Calculated properties

1. TiTe₂ (titanium ditelluride), 2D slab: WC mean density of states in a window of roughly ±0.4 eV centred on EF 0.507 states/eV per atom
2. β-gallium(III) oxide, (001) facet, film thickness 11.2 Å: LDA calculated Eg 1.29 eV; vs experiment: bulk Ga2O3 (β, C2/m): optical gap = 4.7 eV (single crystal, (001) face, UV transmission)